Simulation summary

At the HSE06 hybrid DFT level, WNi3Zn2 (space group P4/mmm) shows an elastic stiffness constant C33 of 229.1 GPa, an elastic stiffness constant C44 of 123.0 GPa, a Hill-averaged Poisson ratio of 0.290, a speed of sound (longitudinal, polycrystalline) of 5.235 km s⁻¹, a transverse elastic wave velocity in the polycrystal of 2.846 km s⁻¹ and a θD from elastic constants of 410.8 K.

According to GGA-PBEsol, YAuZnAl2 (space group I4mm) has an elastic stiffness constant C33 of 148.1 GPa, an elastic stiffness constant C44 of 53.30 GPa, a direction-averaged ωp of 5.359 eV, a Drude ħω_p (ab-plane component) of 5.483 eV, a Drude plasma energy ħω_p along the c axis of 5.102 eV and a mean ρ0 × λ over crystal directions of 13.13 10⁻¹⁶ Ω m².